Simulation summary

When hexagonal lanthanum oxysulphide (11-20) [P-3m1, no. 164] (6.1 Å thick layer) is calculated with SevenNet-0 (machine-learned potential), the E_surf is 0.8 J/m².
When neutral interstitial As in ordered NbAs0.375P0.625 [Cm, no. 8] (supercell size: 32 atoms) is calculated with PBE, the electronic density of states near the Fermi level (within about 0.4 eV) is 0.404 states/eV per atom.
We ran PBE on the (100) surface of BaTe3 (barium tritelluride) [P-421m, no. 113] (11.9 Å thick layer) and found that its CBM depth below vacuum is 3.3 eV.
When ordered Mg0.25Cd0.25Zn0.5O (11-20) [P3m1, no. 156] (6.5 Å thick layer) is calculated with LDA, the CBM depth below vacuum is 4.7 eV.